Computed values

Q: What does HSE06+D3 give for Sc2H2ClBr3 (space group P3m1)?
A: The lattice constant a is 3.556 Å, the lattice constant c is 13.96 Å, the density is 3.989 g/cm³ and the mean distance to the nearest neighbour is 2.388 Å.

Q: What does HSE give for Ga4Al2PSb5 (space group R3)?
A: The lattice constant a is 7.362 Å, the lattice constant c is 21.02 Å, the density is 4.912 g/cm³, the mean distance to the nearest neighbour is 2.543 Å, the shortest distance from Sb to its first shell of neighbours is 2.617 Å and the longest distance from Sb to its first shell of neighbours is 2.688 Å.

Task: estimate the GGA-PBEsol result for CrPt5P (space group P4/mmm) (spin-polarized, FM).
Answer: lattice constant a 3.894 Å, lattice constant c 6.841 Å, density 16.94 g/cm³ and mean distance to the nearest neighbour 2.520 Å

Task: estimate the r²SCAN result for ordered Hf0.5Ti1.5N (space group P4mm) (uniaxially strained by +0.75% along [001]).
Answer: lattice constant a 3.119 Å, lattice constant c 8.060 Å, density 7.413 g/cm³, mean distance to the nearest neighbour 2.101 Å, shortest distance from Ti to its first shell of neighbours 2.020 Å and longest distance from Ti to its first shell of neighbours 2.208 Å